DFT results

K3Tl3As2 [P-62m] | r2SCAN with spin-orbit coupling | signed inversion gap at the r2SCAN level (positive if normal, negative if inverted): -0.08 eV
rhombohedral TlScTe$_{2}$ [R-3m] | r2SCAN with spin-orbit coupling | signed inversion gap at the r2SCAN level (positive if normal, negative if inverted): 0.50 eV
rhombohedral RaPb$_{2}$Bi$_{2}$Sb$_{2}$ [R-3m] | r2SCAN with spin-orbit coupling | signed inversion gap at the r2SCAN level (positive if normal, negative if inverted): -0.93 eV
tetragonal NaHgAs [P4/nmm] | r2SCAN with spin-orbit coupling | signed inversion gap at the r2SCAN level (positive if normal, negative if inverted): -0.33 eV
rhombohedral TlCoO$_{2}$ [R-3m] | r2SCAN with spin-orbit coupling | signed inversion gap at the r2SCAN level (positive if normal, negative if inverted): -0.31 eV
trigonal Mg$_{2}$ZnSb$_{2}$ [P3m1] | r2SCAN with spin-orbit coupling | signed inversion gap at the r2SCAN level (positive if normal, negative if inverted): 0.93 eV
CdI2-type HfTe$_{2}$ | r2SCAN with spin-orbit coupling | signed inversion gap at the r2SCAN level (positive if normal, negative if inverted): 0.31 eV
Li2AuBi [Cmcm] | r2SCAN with spin-orbit coupling | signed inversion gap at the r2SCAN level (positive if normal, negative if inverted): -0.13 eV